{"formula": "KP2N3F2", "sg": "P321", "case": "gap: G0W0", "xc": "the Bethe-Salpeter equation (on r2SCAN's bands, from G0W0's gap)", "computed lowest dipole-allowed excitonic transition energy (using the G_0W_0 gap) [eV]": 6.70}